{"compound": "Al4BN4P", "space_group": "R3m", "method": "rSCAN", "D(E) averaged from about 0.2 eV below to about 0.2 eV above EF [states/eV per atom]": 0.126}